DFT results

FeNb2P [P21/m] by r²SCAN => max. atomic-sphere spin moment ms 1.80 Bohr magnetons
CdLiNp2O8 [Cmm2] by r2SCAN+U => energy above hull (E_hull) 52 meV per atom, calculated density 7.50 g/cm³
BiLaSe3 [Cmcm] by r2SCAN+rVV10 shifted to the HSE06 gap => refractive index in the long-wavelength limit 3.37, high-frequency dielectric constant 11.3, index of refraction at 589 nm 4.11, long-wavelength Δn 0.220, optical anisotropy Δn (589 nm) 0.367, threshold energy for direct absorption of 1 per micrometer 1.64 eV
Co7Fe9 [Pm-3m] by r²SCAN => mean Bader charge on iron atoms 0.21 e, mean Bader charge on cobalt atoms -0.26 e
Ba3Nb2O9Pu [P-3m1] by r2SCAN+U => E_form -3.3 eV atom⁻¹
LiGa4VO8 [C2/m] by r2SCAN+U => electron occupation of the 4s subshell per gallium atom 0.5, mean energy of the filled gallium 4s states measured from the valence band edge -7.32 eV, electron occupation of the 4p subshell per gallium atom 0.7, mean energy of the filled gallium 4p states measured from the valence band edge -5.24 eV, electron occupation of the 3d subshell per vanadium atom 3.1, mean energy of the filled vanadium 3d states measured from the valence band edge -2.02 eV
Ca2F7Na2 [P-4m2] by r²SCAN => me* in the ab plane 30 m₀, effective mass of electrons along the crystallographic c axis 0.59 m₀
Br3O10Te2Y5 [C2/m] by r²SCAN => mean Bader charge on yttrium atoms 2.25 e, mean Bader charge on tellurium atoms 2.34 e, mean Bader charge on bromine atoms -0.73 e, mean Bader charge on oxygen atoms -1.37 e
Cu2HfSTe2 [C2/m] by r²SCAN => size of the S NMR quadrupolar coupling CQ 13.8 MHz, frequency of the uppermost S NQR line 6.90 MHz
InMnPd2 [P4/mmm] by r²SCAN => mean Bader charge on palladium atoms -0.72 e, mean Bader charge on manganese atoms 0.86 e, mean Bader charge on indium atoms 0.59 e
Bi2Eu3F4S4 [I4/mmm] by r2SCAN+rVV10 => mean atoms-in-molecules (AIM) basin volume for Eu 17.5 Å^3, mean atoms-in-molecules (AIM) basin volume for Bi 23.5 Å^3, mean atoms-in-molecules (AIM) basin volume for S 27.1 Å^3, mean atoms-in-molecules (AIM) basin volume for F 13.5 Å^3
Ca11Mn2N10 [Cm] by r²SCAN => elastic stiffness C44 23.5 GPa, elastic stiffness C55 20.5 GPa, elastic stiffness C66 29.8 GPa, elastic stiffness C15 -8.0 GPa, elastic stiffness C25 -4.8 GPa, elastic stiffness C35 -3.8 GPa
Ga3RhTi [Pm-3m] by r²SCAN => electric field gradient (EFG) Vzz at titanium nuclei 5.94 ×10²¹ V/m², quadrupole asymmetry parameter for titanium 0.00, size of the Ti NMR quadrupolar coupling CQ 35.5 MHz, frequency of the uppermost Ti NQR line 7.60 MHz, electric field gradient (EFG) Vzz at rhodium nuclei 2.94 ×10²¹ V/m², quadrupole asymmetry parameter for rhodium 0.31
AcLiOS [P4/nmm] by r²SCAN => electron occupation of the 6d subshell per actinium atom 1.3, mean energy of the filled actinium 6d states measured from the valence band edge -2.10 eV, electron occupation of the 5f subshell per actinium atom 0.5, mean energy of the filled actinium 5f states measured from the valence band edge -1.55 eV, electron occupation of the 2p subshell per oxygen atom 4.6, mean energy of the filled oxygen 2p states measured from the valence band edge -1.69 eV
AuRh2S4 [Fd-3m] by r²SCAN => elastic stiffness C11 153 GPa, elastic stiffness C12 106 GPa, elastic stiffness C44 20.0 GPa
CaInGa [P63mc] by r²SCAN => In–Ga nearest-neighbor distance 2.80 angstrom, Ca–Ga nearest-neighbor distance 3.05 angstrom